First-principles data

formula, symmetry, method, result
La4Sb3Te, "I4/mmm, No. 139", r2SCAN+rVV10, Sb 5p-band center vs. E_F (occupied states) -2.26 eV; 5s-projected electron count per Te site in the occupied bands 1.6; Te 5s-band center vs. E_F (occupied states) -11.98 eV; 5p-projected electron count per Te site in the occupied bands 4.4; Te 5p-band center vs. E_F (occupied states) -3.74 eV
GaIr2Y5, "I4/mcm, No. 140", r2SCAN, average net Bader charge per Y atom 1.45 e; average net Bader charge per Ir atom -2.49 e; average net Bader charge per Ga atom -2.23 e
Pd6ZrMg5, "Immm, No. 71", r2SCAN, reflectance at a wavelength of 450 nm 54 %; reflectance at a wavelength of 550 nm 61 %; reflectance at a wavelength of 633 nm 62 %; reflectance at a wavelength of 650 nm 64 %
Y4ScAl5, P4/mmm, r2SCAN, principal EFG component V_zz at the Sc site 0.57 ×10²¹ V/m²; EFG asymmetry (Sc) 0.00; magnitude of the Sc quadrupole coupling constant 3.05 MHz; highest zero-field quadrupole resonance frequency of the Sc nuclei 0.654 MHz
In4Pd4Y3, "Immm, No. 71", r2SCAN, average net Bader charge per Y atom 1.71 e; average net Bader charge per Pd atom -1.33 e; average net Bader charge per In atom 0.05 e
Cs2SnBr5F, I4mm, HSE06, theoretical minimum direct energy gap 2.82 eV; theoretical band gap including spin-orbit coupling 2.75 eV; theoretical minimum direct band gap with spin-orbit coupling 2.75 eV
AmNaKF6, "P-1, No. 2", HSE06, theoretical minimum direct energy gap 3.23 eV
K2BaN4O8, "C2/m, No. 12", r2SCAN, average volume per atom 15.2 Å³/atom
K5NpO6, C2/m, r2SCAN shifted to the HSE06 gap, long-wavelength limit of the optical refractive index n_∞ 1.79; high-frequency dielectric constant ε_∞ 3.21; n at 589 nm 1.84; optical birefringence (λ → ∞) 0.013; optical anisotropy Δn (589 nm) 0.015; Abbe value 23
K2NaVCl6, Fm-3m, r2SCAN+U+rVV10, theoretical minimum direct energy gap 1.64 eV
MgPuAsN, "R-3m, No. 166", HSE06, theoretical energy gap 0.45 eV
CuFr4Sb2Cl12, "C2/m, No. 12", r2SCAN+rVV10, average net Bader charge per Fr atom 0.89 e; average net Bader charge per Cu atom 0.90 e; average net Bader charge per Sb atom 1.71 e; average net Bader charge per Cl atom -0.66 e